According to GFN1-xTB (tight binding), TiS2 (P-3m1) (remark: doubtful: it relaxed to a cell whose proportions differ from the given one's by over 8%) has a density of states within about 0.4 eV of the Fermi level of 0.579 states/eV per atom.

At the DFT (PBEsol) level, a Ga substitutional on Ir in ThIr intermetallic (Cmcm) (1 out of 12) (remark: doubtful: the average over energy may be far from the value at the Fermi level itself, and can even change the other way) shows a density of states within about 0.4 eV of the Fermi level of 0.617 states/eV per atom.

According to DFT-LDA, YFeNi2Pt2 (Amm2) has a density of states within about 0.4 eV of the Fermi level of 1.054 states/eV per atom, a spin polarisation near the Fermi level of -26.96 % and a largest spin moment on one atom of 2.438 μB.

At the GFN1-xTB (tight binding) level, tin molybdenum sulfide (SnMo3S8) (P-6m2) (remark: doubtful: it relaxed to a cell whose proportions differ from the given one's by over 8%) shows a density of states within about 0.4 eV of the Fermi level of 0.042 states/eV per atom.

At the DFT (PBE) level, TiAl4 intermetallic (Immm) shows a density of states within about 0.4 eV of the Fermi level of 0.654 states/eV per atom.

According to DFT-LDA, neutral antisite Te on the Ge sublattice in Ge2 Sc1 Ta1 Te2 (P4mm) (24-site supercell) has a density of states within about 0.4 eV of the Fermi level of 0.348 states/eV per atom.

According to SCAN, Ru (Fm-3m) has a density of states within about 0.4 eV of the Fermi level of 0.981 states/eV per atom.

According to DFT-LDA, the (11-20) hexagonal FeTe surface (8.0 Å thick film) has a density of states within about 0.4 eV of the Fermi level of 1.183 states/eV per atom, a spin polarisation near the Fermi level of -36.95 % and a largest spin moment on one atom of 1.421 μB.

According to r2SCAN meta-GGA, a neutral B interstitial defect in zirconium titanium silicide (ZrTiSi4) (F222) (36-site supercell) has a density of states within about 0.4 eV of the Fermi level of 0.266 states/eV per atom.

At the DFT (PBEsol) level, PtAu intermetallic (P4/mmm) (remark: doubtful) shows a density of states within about 0.4 eV of the Fermi level of 0.806 states/eV per atom.

At the DFT (PBEsol) level, a neutral Ti-on-Co antisite in TiNbCo4 (F-43m) (24-atom cell) shows a density of states within about 0.4 eV of the Fermi level of 1.359 states/eV per atom.

At the DFT (PBEsol) level, Au2CuSn3 intermetallic (P-3m1) shows a density of states within about 0.4 eV of the Fermi level of 0.336 states/eV per atom, a shear modulus (Hill average) of 29.94 GPa, a Young's modulus (Hill average) of 80.94 GPa, an elastic constant C11 of 117.3 GPa, an elastic constant C12 of 82.05 GPa and an elastic constant C13 of 63.87 GPa.

At the DFT (PBEsol) level, Cd5ZnP2Bi2 (Cmmm) shows a density of states within about 0.4 eV of the Fermi level of 0.174 states/eV per atom.

At the rSCAN level, a neutral Mg interstitial in Mg3Sn (P63/mmc) (24-atom cell) shows a density of states within about 0.4 eV of the Fermi level of 0.337 states/eV per atom.

According to rev-vdW-DF2, Pt2 S1 Se3 (P2/m) has a density of states within about 0.4 eV of the Fermi level of 0.204 states/eV per atom.

At the DFT (PBEsol) level, barium calcium ruthenium oxide (BaCaRuO4) (I4mm) shows a density of states within about 0.4 eV of the Fermi level of 0.509 states/eV per atom, a spin polarisation near the Fermi level of 1.19 % and a largest spin moment on one atom of 0.454 μB.

At the DFT (PBEsol) level, gold aluminum telluride (AuAlTe2) (Cm) shows a density of states within about 0.4 eV of the Fermi level of 0.222 states/eV per atom.

According to DFT (PBEsol), a neutral Si monovacancy (site 3 of 4) in hafnium titanium silicide (HfTi3Si4) (Pm) (32-site supercell) has a density of states within about 0.4 eV of the Fermi level of 0.532 states/eV per atom.

At the r2SCAN meta-GGA level, a Mn substitutional on Ir in A15 V3Ir (1 out of 8) shows a density of states within about 0.4 eV of the Fermi level of 0.646 states/eV per atom.

At the DFT (PBEsol) level, a neutral Al monovacancy (next to 12 Al) in TiAl3 intermetallic (C2/m) (24-site supercell) shows a density of states within about 0.4 eV of the Fermi level of 0.633 states/eV per atom.

At the DFT (PBE) level, rhombohedral AgSbTe2 shows a density of states within about 0.4 eV of the Fermi level of 0.241 states/eV per atom.

At the r2SCAN+rVV10 level, neutral antisite Sn on the Ge sublattice (site 5 of 6) in tin germanide (SnGe3) (P3m1) (32-site supercell) (remark: doubtful) shows a density of states within about 0.4 eV of the Fermi level of 0.116 states/eV per atom.

According to DFT (PBEsol), a Pt substitutional on Ni in nickel silicide (NiSi) (Pmmn) (1 out of 16) has a density of states within about 0.4 eV of the Fermi level of 0.274 states/eV per atom.

At the DFT (PBEsol) level, an As substitutional on Ge in hafnium germanide (Hf3Ge2) (P4/mbm) (1 out of 12) shows a density of states within about 0.4 eV of the Fermi level of 0.606 states/eV per atom.